{"formula": "orthorhombic CoNiB2(100) slab", "sg": "No. 31", "case": "5.9 Å thick film", "xc": "MACE-MPA-0 (machine-learned potential)", "surface energy per unit area [J/m²]": 2.57}
{"formula": "monoclinic ordered Cd0.5Zn0.5Cl2", "sg": "No. 12", "case": "2D sheet, 2-layer", "xc": "HSE06@PBE", "calculated band gap [eV]": 5.22}